Simulation summary

- monoclinic Rb2PdSSe in #12, C2/m ordered phase, 50% dissimilar pairs: DFT (r2SCAN) (remark: doubtful) effective mass of electrons 0.73 m₀
- orthorhombic Mo2Ag3Co3 in #38: DFT (PBEsol) lattice parameter a 4.313 Å, unit-cell parameter b 5.344 Å, c 9.715 Å, D_calc 10.27 g/cm³, mean nearest-neighbour (NN) spacing 2.471 Å, shortest Mo–X distance (X in the first shell) 2.293 Å
- K2CdSnI6 in R3, -2% biaxial strain in the (0001) plane: r2SCANh calculated band gap E_g 1.96 eV
- In3Al5N7P in P3m1: PET-OMAD-S (machine-learned potential) second-order elastic constant C44 49.12 GPa, Poisson's ratio (Voigt–Reuss–Hill average) 0.342, polycrystalline longitudinal elastic wave velocity v_l 6.700 km/s, transverse elastic wave velocity in the polycrystal 3.284 km/s, θ_D from the mean sound velocity 466.4 K